1. OOH adsorbed on W(110): rev-vdW-DF2 (remark: some starts fell apart, so it may be short-lived) closest O(ads)–W(surf) contact 1.92 Å, d(O–O) in the adsorbate 1.47 Å, O–H bond length in the adsorbate 0.99 Å